Relaxed structures from a DFT study of these cases:
- an O vacancy with added NH near the interface of monoclinic HfO2(001) on amorphous SiO2
- an O vacancy near the interface of monoclinic HfO2(001) on amorphous SiO2

They can include metastable forms and reference structures, such as a clean host or a free molecule. Learned potentials proposed many of the starting structures, and made any amorphous part.

A periodic cell (HHf50NO177Si39), relaxed in HSE06:
268
Lattice="11.4649 0 0 0.1224 11.5557 0 0 0 26.6217" pbc="T T T"
O 10.504 1.828 0.107
O 0.528 4.08 0.055
O 2.885 8.645 0.096
O 7.946 8.835 0.102
O 3.459 11.325 0.092
O 1.188 6.735 0.216
O 6.168 4.153 0.309
O 2.788 2.299 0.516
O 9.641 5.3 0.521
O 0.597 9.309 0.52
O 7.463 0.258 0.624
Hf 5.695 11.407 0.681
O 5.461 7.018 0.76
Hf 3.553 6.785 0.952
Hf 10.005 9.017 0.974
Hf 0.791 2.234 1.222
Hf 7.767 4.49 1.25
Hf 9.131 0.79 1.409
Hf 4.737 3.197 1.393
Hf 0.136 5.587 1.585
Hf 2.415 10.104 1.555
Hf 6.83 7.994 1.675
O 1.202 0.317 1.779
O 8.321 2.688 1.814
O 3.625 4.905 1.758
O 5.863 9.733 1.886
O 10.638 7.355 2.004
O 5.481 1.454 2.364
O 10.138 10.693 2.403
O 0.919 3.779 2.542
O 7.754 6.171 2.462
O 3.295 8.361 2.568
O 10.832 1.749 2.739
O 8.626 8.672 2.717
O 6.314 4.023 2.825
O 1.686 6.275 2.82
O 3.869 10.969 2.779
O 3.56 2.861 3.23
O 10.336 5.12 3.227
O 8.157 0.563 3.286
O 1.263 9.746 3.277
O 5.902 7.589 3.491
Hf 0.228 0.007 3.656
Hf 7.159 2.296 3.686
Hf 2.633 4.625 3.694
Hf 9.506 6.974 3.708
Hf 4.848 9.355 3.743
Hf 3.983 1.059 4.029
Hf 1.78 7.935 4.131
Hf 8.682 10.304 4.1
Hf 10.871 3.357 4.155
Hf 6.329 5.696 4.173
O 1.949 0.803 4.404
O 8.868 3.045 4.505
O 4.334 5.402 4.473
O 6.669 10.039 4.453
O 11.237 7.567 4.564
O 5.876 1.325 5.033
O 1.319 3.646 5.097
O 8.231 5.939 5.114
O 10.561 10.56 5.051
O 3.655 8.26 5.155
O 11.167 1.474 5.338
O 4.391 10.73 5.341
O 6.62 3.789 5.382
O 2.081 6.084 5.408
O 8.968 8.393 5.368
O 3.611 2.047 5.904
O 1.378 8.966 5.926
O 8.298 11.304 5.925
O 10.512 4.39 5.951
O 5.972 6.602 6.046
Hf 1.608 1.746 6.283
Hf 8.497 4.063 6.342
Hf 10.866 8.629 6.343
Hf 6.298 10.971 6.284
Hf 3.943 6.372 6.368
Hf 9.921 0.424 6.716
Hf 5.333 2.767 6.711
Hf 3.118 9.666 6.741
Hf 0.787 5.072 6.782
Hf 7.718 7.356 6.785
O 2.132 11.445 7.024
O 8.985 2.241 7.126
O 4.381 4.546 7.128
O 6.734 9.133 7.094
O 11.325 6.862 7.229
O 6.225 1.059 7.65
O 1.663 3.362 7.702
O 10.898 10.284 7.654
O 8.586 5.663 7.762
O 4.017 7.969 7.758
O 4.805 10.529 7.916
O 0.117 1.297 7.955
O 7.039 3.633 7.987
O 2.463 5.923 8.03
O 9.37 8.205 8.031
O 8.848 0.09 8.525
O 4.312 2.456 8.534
O 2.038 9.323 8.518
O 11.163 4.714 8.605
O 6.689 7.047 8.672
Hf 7.93 1.882 8.898
Hf 5.696 8.818 8.925
Hf 1.106 11.125 8.881
Hf 3.341 4.226 8.963
Hf 10.24 6.518 9.061
Hf 4.736 0.61 9.256
Hf 0.166 2.909 9.367
Hf 7.114 5.216 9.431
Hf 2.505 7.559 9.45
Hf 9.405 9.84 9.37
O 2.728 0.325 9.604
O 7.416 9.553 9.729
O 9.648 2.457 9.857
O 5.108 4.904 9.855
O 0.537 7.099 9.913
O 6.61 0.859 10.249
O 11.289 10.139 10.218
O 2.024 3.229 10.285
O 8.972 5.389 10.39
O 4.462 7.747 10.368
O 7.35 3.304 10.528
O 5.168 10.257 10.492
O 0.478 1.014 10.572
O 2.853 5.626 10.64
O 9.704 7.924 10.725
O 4.339 1.624 11.043
O 2.142 8.768 11.113
O 11.255 3.885 11.246
O 9.001 10.953 11.159
Hf 2.363 1.257 11.465
O 6.724 6.124 11.507
Hf 9.223 3.623 11.584
Hf 4.72 5.924 11.629
Hf 7.087 10.475 11.605
Hf 0.124 8.245 11.703
Hf 6.136 2.217 11.787
Hf 3.923 9.431 11.857
Hf 10.792 11.533 11.871
Hf 1.549 4.615 12.027
N 2.909 11.092 12.331
Hf 8.41 7.032 12.382
O 7.516 8.763 12.372
O 5.002 3.878 12.478
O 1.453 6.863 12.589
O 11.031 9.817 12.722
O 9.606 1.669 12.781
O 2.538 2.912 12.826
O 7.192 0.681 12.87
O 7.594 3.086 13.047
O 4.019 7.694 12.986
H 2.285 10.751 13.048
O 9.342 4.941 13.077
O 5.437 10.512 13.097
O 10.474 7.065 13.18
O 0.556 0.703 13.313
O 3.282 5.395 13.292
Si 3.986 3.134 13.534
O 4.782 1.633 13.573
Si 8.227 1.717 13.642
Si 2.717 6.893 13.59
O 0.464 4.769 13.651
Si 10.578 5.571 13.931
Si 4.969 0.081 14.216
O 8.027 6.891 14.352
O 1.488 9.941 14.387
Si 0.676 11.378 14.645
O 2.299 7.488 15.04
O 3.875 3.51 15.057
O 3.814 11.184 15.062
O 10.651 11.022 15.189
O 8.156 1.675 15.263
O 6.071 0.257 15.379
O 10.388 5.348 15.527
Si 1.59 8.844 15.583
O 8.94 9.027 15.573
Si 8.181 7.594 15.774
O 1.4 0.446 15.893
O 11.524 8.649 16.032
Si 10.288 9.714 16.087
Si 6.846 1.381 16.226
Si 2.854 11.175 16.348
O 5.97 2.742 16.448
O 6.729 7.822 16.421
Si 4.58 3.591 16.493
O 2.471 9.625 16.706
O 4.738 5.17 16.777
O 8.968 6.802 16.979
Si 10.219 5.789 17.068
O 3.503 2.991 17.524
O 3.409 0.35 17.604
O 0.106 6.522 17.564
O 10.124 10.199 17.596
O 7.179 0.764 17.681
O 4.55 7.715 17.679
Si 6.069 8.301 17.797
Si 4.169 6.156 17.936
O 6.336 9.881 17.887
O 2.587 6.017 18.125
O 9.998 4.621 18.211
Si 3.059 1.723 18.4
O 1.485 1.732 18.721
Si 7.004 11.092 18.724
Si 1.157 6.355 18.77
Si 10.01 10.578 19.141
O 6.643 7.669 19.188
O 4.94 5.655 19.262
O 10.731 0.365 19.413
O 8.421 10.745 19.446
O 1.242 7.712 19.619
O 3.95 1.778 19.728
Si 10.69 4.353 19.685
O 0.634 5.152 19.712
O 5.888 11.405 19.843
Si 0.362 1.456 19.856
O 10.986 2.812 20.021
O 10.693 9.409 20.033
Si 6.119 6.413 20.055
O 7.35 5.422 20.317
Si 0.69 8.905 20.527
O 1.795 10.1 20.465
Si 4.789 0.802 20.692
O 9.773 4.864 20.916
O 1.149 0.973 21.207
O 5.823 1.702 21.53
Si 8.309 5.002 21.546
O 5.453 6.814 21.484
O 3.774 11.546 21.548
Si 2.175 11.219 21.587
O 5.224 4.189 22.001
O 7.746 3.581 22.146
O 0.562 8.442 22.076
Si 6.246 2.992 22.381
Si 5.03 5.696 22.573
O 8.278 6.186 22.674
O 1.709 10.592 23.027
O 3.538 5.82 23.112
Si 0.748 9.314 23.422
O 6.067 2.471 23.912
O 5.998 5.843 23.859
Si 7.394 6.61 23.981
O 10.776 9.795 23.956
O 7.121 8.172 24.246
O 10.148 0.687 24.332
O 11.235 2.977 24.421
O 1.713 4.66 24.369
O 8.287 10.411 24.495
O 3.538 1.431 24.592
Si 3.218 5.168 24.567
O 1.343 8.4 24.609
O 10.718 5.495 24.758
Si 9.814 10.757 24.803
Si 4.814 2.429 24.907
O 4.148 3.887 24.937
Si 0.333 4.349 25.067
Si 11.101 1.603 25.21
O 8.157 6.032 25.291
Si 7.28 9.413 25.291
O 1.139 1.076 25.677
O 3.447 6.214 25.715
O 5.953 10.199 25.716
Si 9.693 6.212 25.772
Si 2.774 1.096 25.984
O 10.154 7.715 26.012
Si 1.387 8.215 26.204
O 5.216 1.829 26.376
O 9.979 10.757 26.419

A periodic cell (HHf50NO177Si39), relaxed in HSE06:
268
Lattice="11.4649 0 0 0.1224 11.5557 0 0 0 26.6217" pbc="T T T"
O 10.506 1.838 0.121
O 0.533 4.087 0.065
O 2.889 8.647 0.099
O 7.949 8.839 0.109
O 3.459 11.329 0.099
O 1.187 6.745 0.219
O 6.172 4.152 0.315
O 2.79 2.305 0.517
O 9.645 5.308 0.531
O 0.601 9.319 0.517
O 7.465 0.268 0.629
Hf 5.699 11.411 0.68
O 5.466 7.022 0.77
Hf 3.557 6.789 0.959
Hf 10.011 9.023 0.979
Hf 0.795 2.242 1.232
Hf 7.77 4.497 1.256
Hf 9.134 0.796 1.415
Hf 4.737 3.198 1.391
Hf 0.142 5.596 1.592
Hf 2.419 10.106 1.558
Hf 6.835 8 1.682
O 1.213 0.327 1.793
O 8.328 2.697 1.825
O 3.633 4.909 1.769
O 5.867 9.738 1.892
O 10.646 7.364 2.015
O 5.484 1.461 2.367
O 10.142 10.701 2.41
O 7.76 6.176 2.473
O 0.923 3.788 2.551
O 3.301 8.368 2.576
O 8.632 8.678 2.722
O 10.841 1.755 2.755
O 6.318 4.03 2.833
O 1.695 6.281 2.828
O 3.871 10.972 2.788
O 3.549 2.857 3.224
O 10.344 5.128 3.239
O 8.159 0.57 3.29
O 1.261 9.745 3.273
O 5.906 7.593 3.499
Hf 0.236 0.01 3.664
Hf 7.166 2.305 3.692
Hf 2.64 4.627 3.699
Hf 9.514 6.982 3.716
Hf 4.856 9.361 3.75
Hf 3.989 1.064 4.031
Hf 1.79 7.944 4.138
Hf 8.688 10.312 4.102
Hf 10.88 3.365 4.167
Hf 6.335 5.7 4.181
O 1.958 0.781 4.436
O 8.877 3.048 4.52
O 4.34 5.399 4.486
O 6.676 10.047 4.457
O 11.249 7.569 4.576
O 5.879 1.329 5.035
O 1.327 3.651 5.108
O 8.239 5.944 5.126
O 10.567 10.568 5.057
O 3.664 8.263 5.166
O 11.183 1.482 5.355
O 6.627 3.79 5.39
O 2.089 6.092 5.422
O 8.978 8.399 5.37
O 4.4 10.733 5.352
O 3.616 2.072 5.89
O 1.387 9.004 5.921
O 8.306 11.317 5.924
O 10.522 4.4 5.968
O 5.98 6.602 6.055
Hf 1.623 1.754 6.296
Hf 10.877 8.639 6.344
Hf 6.308 10.978 6.291
Hf 8.504 4.069 6.354
Hf 3.953 6.373 6.38
Hf 9.929 0.433 6.721
Hf 5.337 2.763 6.715
Hf 0.795 5.083 6.793
Hf 7.728 7.357 6.791
Hf 3.134 9.671 6.752
O 9.006 2.256 7.145
O 4.385 4.545 7.144
O 6.74 9.134 7.09
O 2.207 11.483 7.101
O 11.348 6.876 7.243
O 6.229 1.067 7.649
O 1.67 3.375 7.715
O 10.913 10.294 7.656
O 8.604 5.666 7.781
O 4.026 7.979 7.769
O 4.817 10.531 7.929
O 0.141 1.295 7.974
O 7.043 3.635 7.994
O 2.481 5.946 8.048
O 9.383 8.206 8.021
O 8.846 0.096 8.508
O 4.269 2.423 8.522
O 2.031 9.309 8.514
O 11.194 4.73 8.637
O 6.692 7.045 8.673
Hf 7.934 1.887 8.906
Hf 5.71 8.821 8.927
Hf 1.127 11.122 8.905
Hf 3.346 4.221 8.969
Hf 10.267 6.536 9.072
Hf 4.728 0.605 9.279
Hf 0.182 2.907 9.386
Hf 7.131 5.219 9.442
Hf 9.41 9.847 9.35
Hf 2.525 7.579 9.463
O 7.43 9.546 9.708
O 2.753 0.157 9.798
O 5.12 4.902 9.848
O 9.666 2.434 9.886
O 0.575 7.15 9.926
O 6.586 0.874 10.229
O 11.289 10.148 10.213
O 2.049 3.179 10.305
O 8.994 5.401 10.413
O 4.453 7.766 10.391
O 7.37 3.31 10.53
O 5.192 10.246 10.499
O 0.517 1.007 10.581
O 2.861 5.615 10.623
O 9.742 7.93 10.702
O 4.322 1.646 11.043
O 9.001 10.987 11.099
O 2.16 8.964 11.162
O 11.276 3.875 11.263
O 6.736 6.129 11.497
Hf 2.373 1.236 11.558
Hf 9.234 3.628 11.599
Hf 4.737 5.918 11.623
Hf 7.107 10.46 11.605
Hf 0.132 8.299 11.709
Hf 10.639 0.006 11.833
Hf 6.138 2.217 11.797
Hf 3.964 9.458 11.892
Hf 1.569 4.623 12.018
O 7.625 8.757 12.33
Hf 8.449 7.018 12.368
O 5.022 3.909 12.461
O 1.494 6.916 12.523
O 10.971 9.86 12.713
O 7.232 0.691 12.785
O 9.653 1.654 12.821
O 2.55 2.932 12.823
N 3.367 11.314 12.778
O 7.632 3.081 13.036
O 4.037 7.719 12.988
O 9.386 4.944 13.091
O 5.582 10.377 13.081
O 0.709 0.608 13.182
O 10.508 7.083 13.162
O 3.293 5.418 13.25
H 2.619 10.916 13.33
Si 4.014 3.148 13.521
O 4.811 1.683 13.551
Si 8.234 1.692 13.63
Si 2.727 6.908 13.564
O 0.514 4.828 13.653
Si 10.613 5.601 13.938
Si 4.854 11.527 14.041
O 8.067 6.92 14.338
O 1.515 9.834 14.301
Si 0.746 11.299 14.544
O 3.858 3.575 15.024
O 2.275 7.419 15.031
O 10.714 11.025 15.113
O 5.943 0.273 15.175
O 8.115 1.602 15.235
O 3.918 10.849 15.207
O 10.423 5.391 15.532
Si 1.524 8.764 15.541
O 8.87 9.111 15.582
O 1.504 0.383 15.756
Si 8.169 7.638 15.758
O 11.426 8.582 15.874
Si 10.277 9.735 16.019
Si 6.731 1.289 16.101
O 5.924 2.687 16.398
O 6.703 7.79 16.394
Si 2.851 11.034 16.369
Si 4.546 3.532 16.471
O 2.29 9.54 16.742
O 4.729 5.087 16.846
O 8.983 6.865 16.958
Si 10.221 5.842 17.068
O 3.434 2.874 17.43
O 10.24 10.234 17.533
O 7.081 0.669 17.558
O 0.097 6.579 17.593
O 4.511 7.647 17.65
O 3.327 0.229 17.653
Si 6.019 8.25 17.765
O 6.223 9.831 17.873
Si 4.136 6.097 17.961
O 2.554 5.962 18.132
O 9.983 4.664 18.198
Si 3.002 1.649 18.366
Si 6.948 11.046 18.648
O 1.429 1.686 18.695
Si 1.145 6.354 18.791
Si 9.999 10.554 19.081
O 6.61 7.63 19.156
O 4.883 5.646 19.318
O 8.394 10.675 19.311
O 10.666 0.353 19.448
O 3.916 1.761 19.679
Si 10.662 4.358 19.67
O 0.605 5.154 19.723
O 1.27 7.699 19.656
Si 0.314 1.444 19.846
O 5.893 11.412 19.815
O 10.95 2.811 19.982
O 10.675 9.374 19.972
Si 6.091 6.403 20.062
O 7.324 5.411 20.319
Si 0.668 8.906 20.515
O 1.757 10.113 20.451
Si 4.77 0.8 20.647
O 9.748 4.854 20.909
O 1.12 0.984 21.197
O 5.783 1.718 21.494
Si 8.287 4.99 21.543
O 5.462 6.827 21.503
O 3.754 11.548 21.512
Si 2.153 11.231 21.568
O 5.211 4.2 22.014
O 7.726 3.567 22.14
O 0.522 8.468 22.071
Si 6.222 2.986 22.365
Si 5.028 5.707 22.586
O 8.266 6.17 22.677
O 1.703 10.603 23.015
O 3.536 5.834 23.125
Si 0.742 9.329 23.418
O 6.05 2.447 23.892
O 5.992 5.848 23.877
Si 7.393 6.606 23.986
O 10.779 9.811 23.975
O 10.137 0.702 24.347
O 7.131 8.171 24.25
O 11.235 2.984 24.433
O 1.717 4.659 24.377
O 8.285 10.417 24.504
O 3.527 1.43 24.595
Si 3.222 5.167 24.574
O 1.345 8.412 24.604
O 10.725 5.504 24.767
Si 9.81 10.769 24.814
Si 4.808 2.423 24.9
O 4.152 3.885 24.937
Si 0.337 4.355 25.076
Si 11.099 1.612 25.222
O 8.161 6.032 25.297
Si 7.283 9.412 25.296
O 1.134 1.078 25.689
O 3.45 6.205 25.73
O 5.955 10.196 25.722
Si 9.695 6.217 25.779
Si 2.77 1.098 25.989
O 10.154 7.721 26.02
Si 1.39 8.223 26.2
O 5.215 1.828 26.372
O 9.975 10.769 26.432

A periodic cell (HHf50NO177Si39, charge -1, net moment 1 μB), relaxed in HSE06:
268
Lattice="11.4649 0 0 0.1224 11.5557 0 0 0 26.6217" pbc="T T T"
O 10.5 1.842 0.123
O 0.525 4.095 0.064
O 2.872 8.66 0.1
O 7.937 8.841 0.113
O 3.457 11.34 0.103
O 1.172 6.749 0.21
O 6.17 4.17 0.321
O 2.779 2.314 0.521
O 9.623 5.315 0.517
O 0.583 9.32 0.524
O 7.46 0.271 0.629
Hf 5.691 11.421 0.696
O 5.441 7.04 0.776
Hf 3.533 6.799 0.969
Hf 9.994 9.027 0.992
Hf 0.784 2.242 1.242
Hf 7.763 4.499 1.273
Hf 9.123 0.801 1.431
Hf 4.733 3.211 1.406
Hf 0.122 5.601 1.596
Hf 2.402 10.113 1.571
Hf 6.814 8.007 1.697
O 1.194 0.329 1.791
O 8.316 2.696 1.832
O 3.613 4.913 1.756
O 5.853 9.752 1.899
O 10.621 7.365 2.013
O 5.468 1.457 2.366
O 10.124 10.7 2.413
O 0.902 3.791 2.548
O 7.736 6.182 2.474
O 3.28 8.371 2.575
O 8.612 8.681 2.736
O 10.82 1.753 2.753
O 6.301 4.026 2.837
O 1.675 6.286 2.815
O 3.85 10.973 2.798
O 3.545 2.869 3.231
O 10.314 5.126 3.225
O 8.14 0.567 3.299
O 1.241 9.752 3.28
O 5.888 7.602 3.505
Hf 0.206 0.013 3.681
Hf 7.144 2.303 3.711
Hf 2.615 4.635 3.705
Hf 9.489 6.983 3.735
Hf 4.832 9.366 3.769
Hf 3.962 1.068 4.047
Hf 1.76 7.945 4.149
Hf 8.66 10.312 4.133
Hf 10.853 3.364 4.173
Hf 6.317 5.704 4.195
O 1.929 0.8 4.415
O 8.852 3.039 4.524
O 4.318 5.417 4.467
O 6.649 10.048 4.475
O 11.218 7.572 4.581
O 5.859 1.333 5.048
O 1.3 3.657 5.092
O 8.216 5.951 5.125
O 10.541 10.572 5.073
O 3.634 8.273 5.162
O 11.147 1.482 5.36
O 6.607 3.796 5.389
O 2.063 6.095 5.402
O 8.953 8.407 5.392
O 4.376 10.74 5.365
O 3.587 2.052 5.895
O 10.487 4.404 5.947
O 1.355 8.987 5.928
O 8.274 11.312 5.951
O 5.954 6.605 6.059
Hf 1.588 1.745 6.305
Hf 6.274 10.974 6.326
Hf 8.477 4.058 6.369
Hf 3.923 6.372 6.379
Hf 10.845 8.643 6.377
Hf 5.311 2.76 6.728
Hf 9.891 0.435 6.767
Hf 0.765 5.076 6.79
Hf 7.692 7.371 6.824
Hf 3.094 9.675 6.769
O 4.347 4.534 7.102
O 6.706 9.146 7.115
O 2.126 11.461 7.06
O 8.962 2.248 7.166
O 11.321 6.879 7.248
O 6.199 1.051 7.688
O 1.625 3.36 7.683
O 10.87 10.289 7.691
O 8.561 5.661 7.772
O 3.992 7.97 7.76
O 0.09 1.286 7.976
O 7.009 3.623 7.991
O 2.443 5.908 8.015
O 4.772 10.533 7.958
O 9.354 8.209 8.064
O 4.261 2.438 8.507
O 2.001 9.321 8.519
O 8.82 0.101 8.574
O 11.119 4.71 8.581
O 6.685 7.075 8.688
Hf 1.095 11.135 8.934
Hf 7.864 1.885 8.959
Hf 3.325 4.217 8.964
Hf 5.666 8.843 8.98
Hf 10.233 6.523 9.087
Hf 4.688 0.615 9.323
Hf 0.1 2.905 9.367
Hf 7.108 5.215 9.435
Hf 2.504 7.548 9.441
Hf 9.396 9.853 9.436
O 2.689 0.339 9.666
O 5.104 4.93 9.774
O 7.385 9.593 9.752
O 9.589 2.46 9.88
O 0.538 7.024 9.95
O 1.942 3.269 10.248
O 6.545 0.872 10.331
O 4.449 7.748 10.344
O 11.299 10.138 10.268
O 8.969 5.413 10.41
O 0.434 1.038 10.605
O 7.302 3.328 10.56
O 2.874 5.62 10.62
O 5.092 10.25 10.58
O 9.725 7.951 10.748
O 4.251 1.759 11.004
O 2.136 8.726 11.068
O 11.167 3.92 11.209
O 9.033 10.905 11.24
Hf 2.315 1.349 11.534
O 6.743 6.146 11.453
Hf 9.142 3.609 11.607
Hf 4.749 5.991 11.561
Hf 0.181 8.242 11.743
Hf 7.05 10.463 11.655
Hf 6.002 2.201 11.927
Hf 1.413 4.704 11.936
Hf 3.805 9.428 12.016
Hf 10.843 11.498 11.965
Hf 8.442 7.033 12.35
N 2.78 11.127 12.329
O 7.525 8.744 12.37
O 5.01 4.013 12.489
O 1.482 6.769 12.553
O 9.605 1.66 12.813
O 2.497 3.09 12.77
O 11.218 9.813 12.813
O 7.224 0.598 12.907
O 4.149 7.512 12.925
O 7.574 3.038 13.076
O 9.281 4.951 13.1
O 10.505 7.035 13.143
O 5.408 10.408 13.161
H 2.261 11.048 13.19
O 0.603 0.919 13.323
O 3.225 5.383 13.368
O 4.895 1.53 13.498
Si 3.745 3.823 13.504
O 0.398 4.705 13.624
Si 2.695 7.053 13.632
Si 8.212 1.663 13.654
O 2.321 8.829 13.782
Si 10.553 5.557 13.925
Si 4.979 0.08 14.196
O 8.122 6.968 14.35
Si 0.134 0.882 14.88
O 3.711 11.304 14.936
O 3.902 3.425 15.01
O 10.547 11.27 15.033
O 8.125 1.615 15.275
O 2.279 7.031 15.252
Si 1.785 8.606 15.323
O 6.014 0.159 15.45
O 10.413 5.405 15.537
O 0.206 8.849 15.519
O 9.049 9.142 15.535
Si 8.273 7.717 15.743
O 1.299 0.383 15.909
Si 10.447 9.866 15.859
Si 6.816 1.312 16.223
Si 2.79 11.145 16.215
O 5.972 2.69 16.449
O 6.81 7.933 16.378
O 2.516 9.557 16.409
Si 4.582 3.517 16.451
O 4.742 5.094 16.746
O 9.036 6.931 16.972
Si 10.258 5.888 17.061
O 10.491 10.219 17.436
O 3.338 0.219 17.538
O 3.493 2.887 17.451
O 0.137 6.648 17.568
O 4.583 7.657 17.582
O 7.175 0.743 17.697
Si 6.074 8.3 17.745
Si 4.184 6.109 17.877
O 6.238 9.886 17.908
O 2.609 5.968 18.11
O 10.025 4.707 18.192
Si 3.083 1.61 18.327
O 1.527 1.695 18.712
Si 7.053 11.035 18.695
Si 1.201 6.382 18.752
Si 10.148 10.534 18.969
O 6.643 7.656 19.136
O 4.96 5.634 19.214
O 8.537 10.593 19.2
O 10.75 0.362 19.385
O 4.054 1.639 19.6
O 1.38 7.706 19.644
Si 10.707 4.379 19.655
O 0.638 5.194 19.695
Si 0.383 1.454 19.826
O 11.02 2.828 19.949
O 10.796 9.375 19.904
O 6.07 11.352 19.945
Si 6.118 6.409 20.013
O 7.358 5.433 20.3
Si 0.765 8.911 20.495
O 1.857 10.117 20.451
Si 4.87 0.757 20.664
O 9.778 4.844 20.9
O 1.168 0.982 21.189
O 5.436 6.818 21.437
O 3.697 0.002 21.534
O 5.826 1.74 21.501
Si 8.315 5.017 21.53
Si 2.215 11.241 21.573
O 5.208 4.207 21.99
O 0.572 8.488 22.052
O 7.735 3.61 22.151
Si 6.235 3.015 22.372
Si 5.023 5.718 22.549
O 8.291 6.215 22.645
O 1.739 10.614 23.013
O 3.54 5.848 23.112
Si 0.761 9.348 23.408
O 6.007 5.872 23.82
O 6.05 2.479 23.897
O 10.79 9.836 23.94
Si 7.405 6.633 23.956
O 7.125 8.192 24.241
O 10.135 0.711 24.348
O 11.24 2.992 24.434
O 1.717 4.677 24.374
O 8.293 10.416 24.501
O 3.527 1.451 24.601
Si 3.222 5.192 24.57
O 1.338 8.429 24.604
O 10.725 5.512 24.764
Si 9.818 10.772 24.81
Si 4.806 2.446 24.908
O 4.154 3.91 24.928
Si 0.338 4.366 25.079
Si 11.097 1.62 25.227
O 8.164 6.044 25.259
Si 7.281 9.424 25.302
O 1.133 1.08 25.684
O 3.446 6.235 25.719
O 5.955 10.214 25.72
Si 9.688 6.228 25.77
Si 2.767 1.109 25.995
O 10.143 7.732 26.012
Si 1.375 8.232 26.203
O 5.213 1.849 26.376
O 9.979 10.764 26.425
